cubic CNb in No. 225, cobalt diffusion via vacancies, substituting for Nb, as a complex with a vacant Nb site; optB86b-vdW on r2SCAN geometries (remark: not checked against measurements); vacancy–solute binding energy, positive for attraction 0.01 eV
vacant Se site in a free-standing single puckered layer of SnSe; dielectric-dependent range-separated hybrid r2SCAN (remark: one charge is never the lowest in HSE06 (negative U); such values missed their lab check); acceptor ionization energy (0/-) 1.48 eV; acceptor level (0/-) below E_c 0.72 eV; position of the 0/-1 defect transition level relative to E_vac -3.61 eV
vacancy-compensated Y-doped Pca2₁ Hf₀.₅Zr₀.₅O₂, Y on 12.5% of cation sites and vacancies on 3.12% of O sites, (001) film, biaxial strain ε = +2%, one quasi-random cation arrangement in a Hf₁₄Zr₁₄Y₄O₆₂ cell; DFT (LDA) (remark: not checked against measurements); lattice parameter a 5.299 Å; unit-cell edge b 5.137 Å; lattice parameter c 5.011 Å
monoclinic HfO2 in P21/c, Ti on Hf's site next to a vacancy of O, charge +2, on the O site with 3 Hf at 2.04 to 2.14 Å, atom: Ti with 6 O at 1.90 to 2.24 Å, part of the defect; HSE06 ΔSCF on r2SCAN geometries (remark: such values missed their lab check, which had only other elements); Ti 2p binding energy minus that of titanium substituting for hafnium in charge state 0 0.41 eV
In-Ga-Zn oxide (amorphous, 5:1:3 metal atomic ratio), Zn atom (bonded to 4 O; 3.95 Å from the defect) at an O vacancy (charge +2; the missing O was bonded to 4 In; nearest metals In at 2.2 Å, In at 2.4 Å, In at 2.4 Å, In at 2.4 Å and Zn at 3.6 Å); LAK on r2SCAN geometries (remark: such values missed their lab check; a learned potential made the glass); nuclear quadrupole coupling constant C_Q of ⁶⁷Zn -23.8 MHz
wz-AlN:Zn,Sn with 8.33% Zn and 8.33% Sn as percentages of all cation sites, zero stress, one Al₄₀Zn₄Sn₄N₄₈ special quasirandom structure (SQS), single-domain; DFT-HSE06 (remark: the same calculation in r2SCAN+rVV10 missed its lab check); piezoelectric tensor component d33 6.0 pm/V; piezoelectric tensor component d31 -2.5 pm/V; piezoelectric tensor component d15 -3.3 pm/V; clamped-film piezoelectric coefficient d33,f along c 4.46 pm/V
low-density non-crystalline InGaZnO₄ (mass density 5.24 g/cm³), Zn atom (neighbours O at 1.96, 1.97, 2.15 and 2.44 Å; H at 1.68 Å; nearest metal Zn at 2.50 Å; 1.68 Å from the defect) at interstitial H (charge -1; as H on metal; nearest metals Zn at 1.7 Å, Zn at 1.8 Å, Zn at 2.9 Å, In at 3.0 Å and Ga at 3.6 Å); HSE06 ΔSCF on r2SCAN geometries (remark: not checked against measurements; a learned potential made the glass; usually not the lowest form at this charge; includes a lasting rearrangement of the glass; without the cell's charged background, about 0.2 eV higher per unit of positive charge); Zn 2p core-level binding energy shift relative to the Zn average in the defect-free film 0.10 eV
amorphous gallium-zinc oxide (2:1 Ga:Zn), Ga atom (with a share of the trapped electrons; neighbours O at 1.86, 1.91, 2.05 and 2.08 Å; nearest metal Zn at 2.35 Å; 1.82 Å from the defect) at an O vacancy (charge 0; the missing O was bonded to 1 Ga and 2 Zn; nearest metals Zn at 1.3 Å, Ga at 1.8 Å, Zn at 2.8 Å, Ga at 3.0 Å and Zn at 3.1 Å); DFT-r2SCAN (remark: not checked against measurements; a learned potential made the glass; includes a lasting rearrangement of the glass; with the core hole its sign may differ); initial-state contribution to the Ga 1s binding energy shift from the average over Ga atoms in the defect-free film -0.78 eV; change in the atom's initial-state Ga 1s binding energy on introducing the defect -0.12 eV
initially bare Si(100), with buckled dimers (p(2×2)), then modified (added H: 5.1 per nm²), recoil ejection of SiH from the surface, kick along the outward normal to the group SiH as a whole, which has 3 Si-Si bonds to the surface and whose Si lies 1.39 Å below the highest atom, 1.18 nm² cell at 0 K; r2SCAN molecular dynamics (remark: this method missed its lab check on differences between elements' cohesive energies); threshold recoil energy 9.52 eV; threshold recoil energy divided by the unrelaxed removal energy 1.37
elementary step H₂* → 2 H* on CoAl(110) with mixed Al/Co termination; rev-vdW-DF2 (remark: this method missed its lab check; it probably has a faster way to split; the saddle is mainly another motion than the bond's breaking); reaction barrier measured from the adsorbed reactant 0.07 eV; transition-state energy referenced to the vapour-phase reactant 0.03 eV
a-Al₂O₃-coated a-InGaZnO₄, In atom (bonded to 5 O at 2.12 to 2.35 Å and 1 N at 2.26 Å; bonded to the added N; 1.0 Å into the amorphous InGaZnO4 from the interface) at an O vacancy with added NH (charge +2; 1.4 Å into the amorphous InGaZnO4 from the interface) in a stack; PBEsol ΔSCF on HSE06 geometries (remark: atoms' shifts narrowly missed their lab check; one small model of the interface; includes a wider rearrangement of the stack; the passivant doesn't stay bonded at the defect); E_B − ⟨E_B⟩ for In 3d (average taken inside the amorphous InGaZnO₄ without the defect) 0.14 eV; In 3d initial-state shift with respect to the average binding energy in the interior of the amorphous InGaZnO₄ without the defect 0.05 eV; In 3d CLS, screening part (ref. mean line inside defect-free a-InGaZnO₄) 0.09 eV
second transition state in the aqueous cleavage of the B-O bond of [B(OH)3-OSiH3]⁻ (a cluster model of borosilicate glass) by water (helped by H3PO4), 3 further explicit waters, etchant at 1 mol/L, dissociative path; at this point: B-O forms; B3LYP-D4/C-PCM; distance between the central B and the leaving O 3.881 Å; abs(ν_imag) 233 cm-1; bond-forming B–O distance 1.993 Å; attack angle relative to the bond to the leaving group 43 °
amorphous In-Ga-Zn oxide (In:Ga:Zn = 10:1:1), O atom (bonded to 3 In; to 4 In without the defect; 2.26 Å from the defect) at an O vacancy (charge +2; the missing O was bonded to 4 In; nearest metals In at 2.2 Å, In at 2.5 Å, In at 2.6 Å, In at 2.6 Å and In at 3.7 Å); DFT-r2SCAN (remark: such values missed their lab check; a learned potential made the glass); nuclear quadrupole coupling constant C_Q of ¹⁷O 5.53 MHz; η (EFG) 0.48
polar orthorhombic (Pca21) Hf0.5Zr0.5O2 with Ce on 6.25% of the cation sites, stress-free, one quasi-random Hf15Zr15Ce2O64 cell, uniform polarization reversal with oxygen crossing the cation planes, through Pbcm; r2SCAN+rVV10; average anion displacement during polarization switching, measured against the cations 0.712 Å; anion effective charge Z_eff averaged over its displacement -2.04 e
gaseous Rh(allyl)(CO), name: (allyl)(carbonyl)rhodium; binary-encounter-Bethe (BEB) theory on Hartree-Fock orbitals with an ωB97M-V threshold (remark: not checked against measurements; Hartree-Fock's electronic state may differ from DFT's); Maxwellian electron-impact ionization rate coefficient at T_e = 2 eV 7.7e-16 m³/s; Maxwellian electron-impact ionization rate coefficient at T_e = 3 eV 4.7e-15 m³/s; Maxwellian electron-impact ionization rate coefficient at T_e = 5 eV 2.5e-14 m³/s; Maxwellian electron-impact ionization rate coefficient at T_e = 10 eV 1.2e-13 m³/s
bare Mo(110) surface, full inhibitor layer of 2,2,6,6-tetramethyl-3,5-heptanedione (enol) (bound by Hthd → C11H19O2* + ½ H2), lateral cell area 1.54 nm², 1.3 molecules per square nanometre; RPBE//r2SCAN+rVV10 (remark: r2SCAN+rVV10 missed its lab check on layers' densities and losses); total reaction energy of the layer divided by its number of molecules -0.54 eV; reaction energy of putting back the most weakly held molecule -0.38 eV
amorphous Ga2O3, Ga atom (neighbours O at 1.83, 1.85, 1.86 and 1.88 Å; nearest metal Ga at 2.94 Å; 3.86 Å from the defect) at an O vacancy holding two H (charge +1; as one H on metal and a hydroxyl; the missing O was bonded to 3 Ga; nearest metals Ga at 1.9 Å, Ga at 1.9 Å, Ga at 2.5 Å, Ga at 3.3 Å and Ga at 3.5 Å); DFT-r2SCAN (remark: a learned potential made the glass; this form is never the stable one in HSE06); local s spin magnetization inside the PAW sphere 0.006 electrons; p spin population ρ_p inside the atom's PAW sphere 0.004 electrons; on-site d spin population (PAW sphere) 0.001 electrons
surface reaction Al(CH₃)₃(ads) + ScI₃(ads) → Al(CH₃)₃I(ads) + ScI₂(ads) on Al/Sc-terminated Al₃Sc(111); harmonic transition-state theory on optB88-vdW//rev-vdW-DF2 (remark: the same calculation in rev-vdW-DF2 missed its lab check on barriers; the saddle is only one stage's, and another may be higher; DFT didn't follow the whole path); common logarithm of the rate constant of the forward reaction in s⁻¹ per site, at 200 °C and unit coverages 3.0; common logarithm of the rate constant of the forward reaction in s⁻¹ per site, at 300 °C and unit coverages 5.0; common logarithm of the rate constant of the forward reaction in s⁻¹ per site, at 400 °C and unit coverages 6.3
the gas-phase dissociative electron attachment e⁻ + Ta(CH2Ph)Cl4 → Ta(CH2Ph)Cl3⁻ + Cl; B2GP-PLYP-D3(BJ)//ωB97X-D3(BJ) (remark: not checked against measurements); thermochemical onset at 0 K 1.92 eV
transfer of a single fluorine atom from adsorbed Al(CH₃CH(CH₂)CH₃)F₂ to the aluminum-terminated Al₃Ti(110) surface leaving adsorbed Al(CH₃CH(CH₂)CH₃)F; harmonic transition-state theory on rev-vdW-DF2 (remark: this method missed its lab check on barriers); base-10 logarithm of the forward reaction rate constant in s⁻¹ at 200 °C 6.7; base-10 logarithm of the forward reaction rate constant in s⁻¹ at 300 °C 7.8; base-10 logarithm of the forward reaction rate constant in s⁻¹ at 400 °C 8.6; log10 of the reverse rate constant in s⁻¹ at 300 °C, per site at unit coverages 11.3; log10 of the fraction of gas-phase collisions with the surface that lead to reaction at 300 °C 0.0
amorphous Al2O3 with 7.2 OH per nm², O atom (bonded to C) of intact adsorbed CoCp(CO)2, coverage 0.90 per nm²; r2SCAN ΔSCF on r2SCAN+rVV10 geometries (remark: its lab check passed, but had no case like this; one small patch, and a learned potential made the glass; the surface is metastable, as it has a lower form); O 1s BE (vs. E_vac of the adsorbate-free surface, one-point calibration to experiment) 539.12 eV; O 1s binding energy shift relative to the substrate peak 3.09 eV; initial-state term of ΔE_B(O 1s) relative to the substrate line 3.05 eV; ΔBE_final(O 1s) vs. substrate peak 0.04 eV
gas-phase dissociative ionization e⁻ + SiH2(NHtBu)2 → SiH(NHtBu)2⁺ + H + 2 e⁻; PBE0-D3(BJ)//ωB97X-D3(BJ) (remark: not checked against measurements); thermochemical onset at 0 K 9.00 eV
the aqueous equilibrium [NbO(OH)4(H2O)]⁻ ⇌ [NbO2(OH)3]²⁻ + H2O + H⁺; ωB97M-V/SMD//B3LYP-D4 with 12 explicit outer waters plus a DLPNO-CCSD(T) correction found without them (remark: the same calculation in ωB97M-V/SMD missed its lab check; the method's mean absolute error on like measurements is 1.9 log units); −log K_a at 25 °C 10.0
dissociative attachment process e + SeO₂Br₂ → O + SeOBr₂⁻ in the gas phase; B2GP-PLYP-D3(BJ)//ωB97X-D3(BJ) (remark: not checked against measurements); thermochemical onset at 0 K -0.72 eV